HSE06 gives C on Si's site next to P on Si's site in 4H-SiC (P63mc) (4H polytype, charge 0, spin 1/2, on the quasi-cubic site of Si and the quasi-cubic site of Si, about C1 symmetry, nucleus: C with 3 C at 1.56 to 1.57 Å, part of the defect and with the most spin) (remark: this charge is never the stable one) an isotropic HFCC for ¹³C of 127 MHz, a dipolar ¹³C hyperfine coupling constant T (A∥ = a<sub>iso</sub> + 2T) of 59.9 MHz, a ∫(ρ↑ − ρ↓) dV over the atom's Voronoi cell of 0.563 electrons, a s-projected spin magnetization within the atom's PAW sphere of 0.029 electrons and a l = 1 component of the spin population in the atom's PAW sphere of 0.327 electrons. PBEsol on HSE06 geometries predicts that a Be–Mg defect pair (Be<sub>C</sub>–Mg<sub>C</sub>) in diamond (carbon) (charge -1, spin 1/2, about Cs symmetry, nucleus: C with 4 C at 1.53 to 1.55 Å, 2.38 Å from the atom with the most spin, mean of 2 alike) has an isotropic HFCC for ¹³C of 21.8 MHz, a dipolar ¹³C hyperfine coupling constant T (A∥ = a<sub>iso</sub> + 2T) of 4.00 MHz and a ∫(ρ↑ − ρ↓) dV over the atom's Voronoi cell of 0.030 electrons.